First-principles data

Calculations on Ir1 K1 S2(11-20) surface in P-3m1, No. 164 (slab thickness = 11.0 Å) with HSE06 yield a computed bandgap of 1.38 eV. Calculations on the (110) surface of CsHO in Pnma (9.2 Å film) with HISS yield a computed bandgap of 4.80 eV.